DFT results

Sr3Ag4Ge4 (strontium silver germanide) (Immm) was studied in r2SCAN, where its Ag 4d orbital occupancy per atom equals 9.8, its Ag 4d-band center vs. E_F (occupied states) equals -5.08 eV, its Ge 4s orbital occupancy per atom equals 1.6, its Ge 4s-band center vs. E_F (occupied states) equals -8.40 eV, its Ge 4p orbital occupancy per atom equals 3.6 and its Ge 4p-band center vs. E_F (occupied states) equals -2.22 eV. Within r2SCAN, intermetallic La11Pd4Al9 (Cmmm) is found to have an Al 3p orbital occupancy per atom of 2.0 and an Al 3p-band center vs. E_F (occupied states) of -1.62 eV. C11H8AgN3O3S (P-1) was studied in r2SCAN+rVV10, where its Ag 4d orbital occupancy per atom equals 9.8, its VBM-referenced center of mass of the occupied Ag 4d partial DOS equals -1.63 eV, its C 2p orbital occupancy per atom equals 2.7, its VBM-referenced center of mass of the occupied C 2p partial DOS equals -5.24 eV, its O 2p orbital occupancy per atom equals 4.7 and its VBM-referenced center of mass of the occupied O 2p partial DOS equals -3.45 eV. Within r2SCAN+U, K2Cu3RhF12 (potassium copper rhodium fluoride) (P-1) is found to have a F 2p orbital occupancy per atom of 5.7 and a VBM-referenced center of mass of the occupied F 2p partial DOS of -3.71 eV. Within r2SCAN+U, HfGeVO6 (P42nm) is found to have a V 3d orbital occupancy per atom of 2.9, a VBM-referenced center of mass of the occupied V 3d partial DOS of -2.96 eV, an O 2p orbital occupancy per atom of 4.9 and a VBM-referenced center of mass of the occupied O 2p partial DOS of -3.15 eV. CaMg14MnO16 (calcium magnesium manganese oxide) (P4/mmm) was studied in r2SCAN+U, where its Mn 3d orbital occupancy per atom equals 5.2, its VBM-referenced center of mass of the occupied Mn 3d partial DOS equals -2.49 eV, its O 2p orbital occupancy per atom equals 5.5 and its VBM-referenced center of mass of the occupied O 2p partial DOS equals -3.74 eV. Bi2TeSI2 (Pm) was studied in r2SCAN+rVV10, where its Bi 6s orbital occupancy per atom equals 2.0, its VBM-referenced center of mass of the occupied Bi 6s partial DOS equals -10.13 eV, its Bi 6p orbital occupancy per atom equals 2.4, its Te 5s orbital occupancy per atom equals 1.9, its VBM-referenced center of mass of the occupied Te 5s partial DOS equals -10.03 eV and its Te 5p orbital occupancy per atom equals 4.3. Within r2SCAN, intermetallic Pd4Cu3In (I4/mmm) is found to have a Pd 4d orbital occupancy per atom of 9.4, a Pd 4d-band center vs. E_F (occupied states) of -2.93 eV, a Cu 3d orbital occupancy per atom of 9.8, a Cu 3d-band center vs. E_F (occupied states) of -2.24 eV, an In 5s orbital occupancy per atom of 1.2 and an In 5s-band center vs. E_F (occupied states) of -6.40 eV. intermetallic Pd12ZnBi3 (P4/mmm) was studied in r2SCAN, where its Bi 6p orbital occupancy per atom equals 2.9 and its Bi 6p-band center vs. E_F (occupied states) equals -4.78 eV. Within r2SCAN, YbBi2O4Cl (P4/mmm) is found to have an Yb 5d orbital occupancy per atom of 1.1, a VBM-referenced center of mass of the occupied Yb 5d partial DOS of -3.36 eV, an Yb 4f orbital occupancy per atom of 13.1, a VBM-referenced center of mass of the occupied Yb 4f partial DOS of -1.29 eV, a Bi 6s orbital occupancy per atom of 1.7 and a VBM-referenced center of mass of the occupied Bi 6s partial DOS of -8.28 eV. Ge2SbSe3 (P21/m) was studied in r2SCAN+rVV10, where its Se 4p orbital occupancy per atom equals 4.3 and its Se 4p-band center vs. E_F (occupied states) equals -3.18 eV. intermetallic CaPd3Al (Cm) was studied in r2SCAN, where its Pd 4d orbital occupancy per atom equals 9.5, its Pd 4d-band center vs. E_F (occupied states) equals -3.00 eV, its Al 3p orbital occupancy per atom equals 2.2 and its Al 3p-band center vs. E_F (occupied states) equals -3.22 eV. Li7Fe5O12 (lithium iron oxide) (C2) was studied in r2SCAN+U, where its Fe 3d orbital occupancy per atom equals 5.7, its VBM-referenced center of mass of the occupied Fe 3d partial DOS equals -5.73 eV, its O 2p orbital occupancy per atom equals 5.2 and its VBM-referenced center of mass of the occupied O 2p partial DOS equals -2.69 eV. ZrSnSeS3 (Pmn21) was studied in r2SCAN+rVV10, where its Zr 4d orbital occupancy per atom equals 2.5, its Sn 5s orbital occupancy per atom equals 1.2, its VBM-referenced center of mass of the occupied Sn 5s partial DOS equals -7.84 eV, its Sn 5p orbital occupancy per atom equals 2.0, its Se 4p orbital occupancy per atom equals 4.4 and its VBM-referenced center of mass of the occupied Se 4p partial DOS equals -1.94 eV. Te6O11Cl2 (Cmcm) was studied in r2SCAN+rVV10, where its O 2p orbital occupancy per atom equals 5.0 and its VBM-referenced center of mass of the occupied O 2p partial DOS equals -3.02 eV. Within r2SCAN, intermetallic Hf4FeGa3 (Pmm2) is found to have a Hf 5d orbital occupancy per atom of 3.0, a Hf 5d-band center vs. E_F (occupied states) of -1.84 eV, a Fe 3d orbital occupancy per atom of 6.8, a Fe 3d-band center vs. E_F (occupied states) of -2.01 eV, a Ga 4s orbital occupancy per atom of 1.0 and a Ga 4s-band center vs. E_F (occupied states) of -6.97 eV. Within r2SCAN, Tb2O7Se2 (P42/ncm) is found to have a Tb 5d orbital occupancy per atom of 1.2, a VBM-referenced center of mass of the occupied Tb 5d partial DOS of -3.27 eV, a Se 4p orbital occupancy per atom of 2.1, a VBM-referenced center of mass of the occupied Se 4p partial DOS of -5.29 eV, an O 2p orbital occupancy per atom of 4.9 and a VBM-referenced center of mass of the occupied O 2p partial DOS of -2.83 eV. Within r2SCAN, intermetallic LaCuAl (Pnma) is found to have an Al 3p orbital occupancy per atom of 2.2 and an Al 3p-band center vs. E_F (occupied states) of -2.03 eV. Within r2SCAN+rVV10, TiNiBi (Pmma) is found to have a Ti 3d orbital occupancy per atom of 2.9, a Ti 3d-band center vs. E_F (occupied states) of -2.12 eV, a Ni 3d orbital occupancy per atom of 8.8, a Ni 3d-band center vs. E_F (occupied states) of -2.55 eV, a Bi 6s orbital occupancy per atom of 1.8 and a Bi 6s-band center vs. E_F (occupied states) of -10.86 eV. intermetallic Sc4Ag3In2 (C2/m) was studied in r2SCAN, where its Sc 3d orbital occupancy per atom equals 1.9, its Sc 3d-band center vs. E_F (occupied states) equals -1.60 eV, its Ag 4d orbital occupancy per atom equals 9.7, its Ag 4d-band center vs. E_F (occupied states) equals -5.28 eV, its In 5s orbital occupancy per atom equals 1.3 and its In 5s-band center vs. E_F (occupied states) equals -6.02 eV. Y7Fe4C9 (yttrium iron carbide) (C2/m) was studied in r2SCAN, where its Y 4d orbital occupancy per atom equals 2.0, its Y 4d-band center vs. E_F (occupied states) equals -2.99 eV, its Fe 3d orbital occupancy per atom equals 6.7, its Fe 3d-band center vs. E_F (occupied states) equals -2.72 eV, its C 2p orbital occupancy per atom equals 3.3 and its C 2p-band center vs. E_F (occupied states) equals -4.03 eV. Within r2SCAN+rVV10, HgSb2S4 (C2/m) is found to have a Hg 5d orbital occupancy per atom of 9.9, a VBM-referenced center of mass of the occupied Hg 5d partial DOS of -6.69 eV, a Sb 5s orbital occupancy per atom of 1.9, a VBM-referenced center of mass of the occupied Sb 5s partial DOS of -7.92 eV, a Sb 5p orbital occupancy per atom of 2.3 and a S 3p orbital occupancy per atom of 4.7. intermetallic Hf3Pd12Cu (P4/mmm) was studied in r2SCAN, where its Hf 5d orbital occupancy per atom equals 2.7, its Hf 5d-band center vs. E_F (occupied states) equals -3.27 eV, its Pd 4d orbital occupancy per atom equals 9.3, its Pd 4d-band center vs. E_F (occupied states) equals -3.02 eV, its Cu 3d orbital occupancy per atom equals 9.8 and its Cu 3d-band center vs. E_F (occupied states) equals -1.89 eV. Within r2SCAN, MgPt9Al2 (P4/mmm) is found to have a Pt 5d orbital occupancy per atom of 9.0, a Pt 5d-band center vs. E_F (occupied states) of -3.51 eV, an Al 3p orbital occupancy per atom of 2.1 and an Al 3p-band center vs. E_F (occupied states) of -5.05 eV. Within r2SCAN, Sr3WN4 (strontium tungsten nitride) (Pmn21) is found to have a W 5d orbital occupancy per atom of 3.5, a VBM-referenced center of mass of the occupied W 5d partial DOS of -3.05 eV, a N 2p orbital occupancy per atom of 4.5 and a VBM-referenced center of mass of the occupied N 2p partial DOS of -1.69 eV. Within r2SCAN, intermetallic Ni14PtSn (Amm2) is found to have a Sn 5p orbital occupancy per atom of 3.1 and a Sn 5p-band center vs. E_F (occupied states) of -5.08 eV. Within r2SCAN, Gd3VO7 (C2221) is found to have an O 2p orbital occupancy per atom of 4.8 and a VBM-referenced center of mass of the occupied O 2p partial DOS of -2.11 eV. Cu2Rb3Br2Cl5 (I4/mmm) was studied in r2SCAN+U+rVV10, where its Cl 3p orbital occupancy per atom equals 5.6 and its Cl 3p-band center vs. E_F (occupied states) equals -2.22 eV. Within r2SCAN+rVV10, AuV2Te6 (gold vanadium telluride) (C2/m) is found to have an Au 5d orbital occupancy per atom of 9.6, an Au 5d-band center vs. E_F (occupied states) of -4.24 eV, a V 3d orbital occupancy per atom of 3.9, a V 3d-band center vs. E_F (occupied states) of -1.37 eV, a Te 5s orbital occupancy per atom of 1.9 and a Te 5s-band center vs. E_F (occupied states) of -11.18 eV. Within r2SCAN+U, CuZnMo2O8 (P1) is found to have a Cu 3d orbital occupancy per atom of 9.1, a VBM-referenced center of mass of the occupied Cu 3d partial DOS of -3.18 eV, a Zn 3d orbital occupancy per atom of 9.9, a VBM-referenced center of mass of the occupied Zn 3d partial DOS of -4.22 eV, a Mo 4d orbital occupancy per atom of 3.4 and a VBM-referenced center of mass of the occupied Mo 4d partial DOS of -4.03 eV. Within r2SCAN+rVV10, EuCl2·2H2O (C2/c) is found to have a H 1s orbital occupancy per atom of 0.4, a VBM-referenced center of mass of the occupied H 1s partial DOS of -11.10 eV, a Cl 3p orbital occupancy per atom of 5.5 and a VBM-referenced center of mass of the occupied Cl 3p partial DOS of -5.40 eV. intermetallic La3PdPt2In3 (P-62m) was studied in r2SCAN, where its Pt 5d orbital occupancy per atom equals 8.9, its Pt 5d-band center vs. E_F (occupied states) equals -3.25 eV, its In 5s orbital occupancy per atom equals 1.2, its In 5s-band center vs. E_F (occupied states) equals -5.55 eV, its In 5p orbital occupancy per atom equals 2.0 and its In 5p-band center vs. E_F (occupied states) equals -2.26 eV.